First-principles data

merenskyite (PdTe₂) / rev-vdW-DF2 / DOS within ~0.4 eV of EF: 0.513 states/eV per atom
B2PSb [R3m], Si substituting for P (site 2 of 2), 1 in 18 / PBEsol (remark: doubtful) / substitutional energy: 0.36 eV
Mg₂Sc₃Pd₃ intermetallic [P6₃/mcm] / r2SCAN+SOC / DOS within ~0.4 eV of EF: 0.717 states/eV per atom
lithium indium bismuth sulfide LiIn₂BiS₂ [I-4m2] / r²SCAN / lattice parameter a: 4.366 angstrom / c-axis lattice parameter: 17.19 angstrom / crystallographic density Dx: 5.166 g cm⁻³ / ⟨dNN⟩: 2.558 angstrom / mean bond length at the S site for 4-fold coordination: 2.512 angstrom
lutetium copper silicide LuCuSi [P6₃/mmc], La_Lu, 1-in-8 replacement / r²SCAN / substitutional energy: 0.41 eV
ordered MoSe₁.₅Te₀.₅ [P2/m], sheet, 1-layer / EV93 (remark: doubtful) / valence band maximum below the vacuum level: 4.97 eV
IrCo₂AgAl₄ intermetallic [R-3m], (11-20) slab, 8.4 Å thick film / PBEsol / DOS within ~0.2 eV of EF: 0.522 states/eV per atom
NbCo₃NiAg intermetallic [R3m] / AM05 / DOS within ~0.4 eV of EF: 1.140 states/eV per atom / spin polarization near the Fermi level: -38.64 % / maximum site-projected spin moment: 0.772 μB
Pt₃SSe₄Te [P3] / r2SCAN+rVV10 / lattice parameter a: 6.500 angstrom / c-axis lattice parameter: 5.348 angstrom
iron aluminum boride Fe₃Al₂B₂ [Cmmm] / PBEsol / mean atomic volume: 9.6 Å^3/atom
NbCu₄ intermetallic [I4/m] / PET-OMat-S (machine-learned potential) / mean atomic volume: 13.2 Å^3/atom
YScAgCu intermetallic [F-43m], (110) slab, 9.7 Å thick film / HSE12 / DOS within ~0.2 eV of EF: 0.564 states/eV per atom
galena (PbS), I_S, 1-in-16 replacement / r²SCAN / lattice parameter a: 6.026 angstrom / average distance from the impurity site to the 6 nearest atoms: 3.228 angstrom / relative change in volume per atom: 2.642 %
Sc2Pt4ZnSi3 [P-4m2] / r²SCAN / DOS within ~0.4 eV of EF: 0.519 states/eV per atom
In₄SbSe₃ [I4/mmm], neutral V_In (next to 2 Sb and 4 Se), 32 atoms/cell / r²SCAN / average outward breathing displacement of the defect's nearest neighbours: 0.062 angstrom / maximum host-atom displacement: 0.123 angstrom
ordered InP₀.₂As₀.₄Sb₀.₄ [Imm2], (100) slab, 4.4 Å thick film / PET-OMat-S (machine-learned potential) / surface formation energy: 0.34 J/m²
manganese copper telluride MnCu₃Te₄ [P-43m] / PBEsol / mean atomic volume: 23.7 Å^3/atom
MoAl₅ intermetallic [R-3c], Pt_Mo, 1-in-8 replacement / r2SCAN+D3(BJ)-ATM+SOC / substitutional energy: 0.39 eV
ordered AlAs₀.₇₅Sb₀.₂₅ [I2₁2₁2₁], Sn_Sb, 1-in-4 replacement / PBEsol / computed maximum gap around the Fermi energy: 0.759 eV / computed energy gap between occupied and unoccupied states: 0.000 eV
Mo₃Co₂PtAl₂ intermetallic [Pm], neutral Mo_Pt, 32 atoms/cell / PBEsol / DOS within ~0.4 eV of EF: 0.975 states/eV per atom / spin polarization near the Fermi level: -1.69 % / maximum site-projected spin moment: 0.141 μB
niobium tungsten molybdenum selenide NbW₂MoSe₈ [Cm], neutral V_Se (site 7 of 8), 24 atoms/cell / rVV10 / DOS within ~0.4 eV of EF: 0.185 states/eV per atom
Ba2MgSbO6 [Fm-3m], Mn substituting for Sb, 1 in 4 / r²SCAN (remark: doubtful: the cells may be in different spin or electronic states, so their differences needn't come from the stated change) / substitutional energy: 0.60 eV
Ca₂MgIn₆ intermetallic [P-3m1], (11-20) slab, 9.6 Å thick film / r²SCAN / DOS within ~0.2 eV of EF: 0.519 states/eV per atom
copper tin antimonide CuSnSb [P3m1], (11-20) slab, 4.0 Å thick film / LDA / electron work function: 4.96 eV